Formula, Space group, Method, Energy barrier for interlayer sliding [meV Å⁻²], Energy barrier for interlayer sliding at the more resistant gap if two exist [meV Å⁻²]
YGaCl, P-3m1, r2SCAN+rVV10, 1.81, 1.81